Within linear response in r2SCAN, orthorhombic Ta3B8 [Fmmm, no. 69] is found to have an electron-phonon coupling constant of 0.32.
cubic Zr4BN3 [Pm-3m, no. 221] was studied in linear response in r2SCAN, where its electron-phonon coupling constant equals 0.61.
Within linear response in r2SCAN, cubic Zr3Nb3C [Fd-3m, no. 227] (spin-orbit: if heavy) is found to have an electron-phonon coupling constant of 1.26.
trigonal Sc2H2S [P-3m1, no. 164] (spin-orbit: if heavy) was studied in linear response in r2SCAN, where its electron-phonon coupling constant equals 0.15.
monoclinic MoRe3O8 [P2, no. 3] was studied in linear response in PBEsol, where its electron-phonon coupling constant equals 0.22.
Within linear response in r2SCAN, orthorhombic LiAl [Pmma, no. 51] (spin-orbit: if heavy) is found to have an electron-phonon coupling constant of 0.26.
tetragonal BaRuGe3 [I4mm, no. 107] (spin-orbit: if heavy) was studied in linear response in r2SCAN, where its electron-phonon coupling constant equals 0.65.
Ni3Be5 [Im-3m] (spin-orbit: if heavy) was studied in linear response in r2SCAN, where its electron-phonon coupling constant equals 0.34.
Within linear response in r2SCAN, hexagonal LiAlB4 [P6/mmm, no. 191] (spin-orbit: if heavy) is found to have an electron-phonon coupling constant of 0.64.
cubic Ni5Be4Si4 [P-43m, no. 215] was studied in linear response in r2SCAN, where its electron-phonon coupling constant equals 0.71.
tetragonal Y3InN3 [P4/mmm, no. 123] (spin-orbit: if heavy) was studied in linear response in r2SCAN, where its electron-phonon coupling constant equals 0.66.
orthorhombic La2Rh5PdB4 [Pmmm, no. 47] (spin-orbit: if heavy) was studied in linear response in r2SCAN, where its electron-phonon coupling constant equals 0.59.